Calculations on the amorphous LaPO4/4H-SiC insulator-semiconductor interface with r²SCAN (remark: a learned potential made the glass) yield an insulator density of 4.29 g/cm³ and an insulator's optical permittivity of 3.01. With r²SCAN, we obtain for amorphous AlBN2 on GaN (remark: a learned potential made the glass) an insulator density of 2.50 g/cm³ and an insulator's optical permittivity of 3.81. Calculations on the amorphous Si0.8La0.2O1.38N0.35/4H-SiC insulator-semiconductor interface with r²SCAN (remark: a learned potential made the glass) yield an insulator density of 3.29 g/cm³ and an insulator's optical permittivity of 2.83. With r²SCAN, we obtain for amorphous TaYO4 on GaN (remark: a learned potential made the glass) an insulator density of 6.55 g/cm³ and an insulator's optical permittivity of 3.91.